{"compound": "orthorhombic GaInBa2O5", "space_group": "Imma", "method": "r²SCAN", "isochoric specific heat at 298 K [J/(g K)]": 0.350}
{"compound": "orthorhombic CdBa2S3", "space_group": "Pnma", "method": "r²SCAN+rVV10", "energy of formation [eV/atom]": -1.93}
{"compound": "Hf5Si3", "space_group": "P63/mcm", "method": "r²SCAN", "mean on site force constant (Hf) [N/m]": 191, "mean on site force constant (Si) [N/m]": 165}
{"compound": "tetragonal Ba2CaWO6 (barium calcium tungstate)", "space_group": "I4/m", "system": "valence-band holes", "method": "HSE06 + SOC", "Seebeck coefficient at 600 K (doping 1e+18 per cm³) [μV/K]": 838, "Seebeck coefficient at 600 K (doping 1e+19 per cm³) [μV/K]": 640, "Seebeck coefficient at 600 K (doping 1e+20 per cm³) [μV/K]": 442, "Seebeck coefficient at 600 K (doping 1e+21 per cm³) [μV/K]": 244}
{"compound": "Ga7Te10", "space_group": "R32", "method": "r²SCAN and r²SCAN+rVV10", "largest Pockels coefficient [pm/V]": 1.96, "largest n3r [pm/V]": 51.2, "largest n3r over the permittivity along the field [pm/V]": 4.60}
{"compound": "Ruddlesden-Popper Sr3Fe2O6", "space_group": "I4/mmm", "system": "at 600 K", "method": "r²SCAN+U", "frequency below which heat is carried in 100 nm grains (50%) [cm-1]": 85, "frequency below which heat is carried in 100 nm grains (90%) [cm-1]": 384}
{"compound": "tetragonal ordered Cd0.5Zn0.5O", "space_group": "P-4m2", "system": "electrons as charge carriers", "method": "r²SCAN + SOC", "remark": "The undoped crystal's own electrons and holes change the coefficient by 10 μV/K or more up to 10¹⁸ per cm³ at 600 K and up to 10¹⁹ at 900 K, and the second set's often at heavier doping and lower temperature too. Those values hang on the gap, and on giving electrons and holes the same relaxation time. r2SCAN usually makes a gap too narrow. HSE06 gives these bands a gap of 1.44 eV", "highest power factor over relaxation time (300 K) [×10¹⁰ W/(m K² s)]": 1.1, "highest power factor over relaxation time (600 K) [×10¹⁰ W/(m K² s)]": 3.3, "highest power factor over relaxation time (900 K) [×10¹⁰ W/(m K² s)]": 6.4}
{"compound": "cubic Ir7Ta", "space_group": "Fm-3m", "system": "at T = 600 K", "method": "r²SCAN", "median free path (heat carriers) [nm]": 18, "median speed (heat carriers) [km/s]": 2.1, "median lifetime (heat carriers) [ps]": 8.8}
{"compound": "monoclinic SrCuTe2O6", "space_group": "C2/c", "system": "at T = 300 K", "method": "r²SCAN", "frequency below which heat is carried in 100 nm grains (50%) [cm-1]": 53, "frequency below which heat is carried in 100 nm grains (90%) [cm-1]": 215}
{"compound": "GaNbO4", "space_group": "C2/m", "system": "at 600 K", "method": "r²SCAN", "lattice thermal conductivity [W/(m K)]": 4.7, "isotopically pure lattice thermal conductivity [W/(m K)]": 4.7, "lattice thermal conductivity in 100 nm grains [W/(m K)]": 3.5, "lattice thermal diffusivity [mm²/s]": 1.6, "isochoric heat capacity [MJ/(m³ K)]": 3.04, "heat capacity weighted anharmonic linewidth percent of frequency": 5.2}
{"compound": "hexagonal cadmium telluride", "method": "HSE06 + SOC", "undoped Seebeck coefficient (900 K) [μV/K]": -532}
{"compound": "SiAsS", "space_group": "P-1", "system": "holes", "method": "r²SCAN + SOC", "highest power factor over relaxation time (300 K) [×10¹⁰ W/(m K² s)]": 6.4, "highest power factor over relaxation time (600 K) [×10¹⁰ W/(m K² s)]": 17, "highest power factor over relaxation time (900 K) [×10¹⁰ W/(m K² s)]": 29}